DFT results

Q: What does rev-vdW-DF2 give for monoclinic Hf3Se4 (C2/m, monoclinic) (remark: doubtful: it includes the strain energy of another functional's geometry)?
A: The formation energy is -1.2 eV/atom.